Calculated properties

compound  symmetry  system  functional  result  experimental value
L12 FeNi₃  -  transition: Curie  r2SCAN linear response  linear-response mean-field estimate of the Curie point 1741 K; Weiss temperature from linear-response exchange parameters 1741 K; magnon band width W_mag (linear-response method) 247 meV  -
Ti5Co6In  Cmmm  transition: Curie  r2SCAN linear response  linear-response mean-field estimate of the Curie point 735 K; Weiss temperature from linear-response exchange parameters 731 K; magnon band width W_mag (linear-response method) 830 meV; spin stiffness D from linear-response theory 993 meV Å²  -
B₄Mn₂V  Immm, no. 71  transition: Curie  r2SCAN linear response  linear-response mean-field estimate of the Curie point 1330 K; Weiss temperature from linear-response exchange parameters 1330 K; magnon band width W_mag (linear-response method) 504 meV  -
FeBe3  Pm-3m  transition: Curie  r2SCAN linear response  linear-response mean-field estimate of the Curie point 1222 K; Weiss temperature from linear-response exchange parameters 1222 K; magnon band width W_mag (linear-response method) 431 meV; spin stiffness D from linear-response theory 1009 meV Å²  -
Co₈CuHf₃  R3m, no. 160  transition: Curie  r2SCAN linear response  linear-response mean-field estimate of the Curie point 1169 K; Weiss temperature from linear-response exchange parameters 1165 K; magnon band width W_mag (linear-response method) 766 meV; spin stiffness D from linear-response theory 341 meV Å²  -
GdNi  Cmcm, no. 63  transition: Curie  r2SCAN+U linear response  linear-response mean-field estimate of the Curie point 270 K; Weiss temperature from linear-response exchange parameters 270 K; magnon band width W_mag (linear-response method) 27 meV; spin stiffness D from linear-response theory 62 meV Å²  Curie-Weiss temperature = 77 K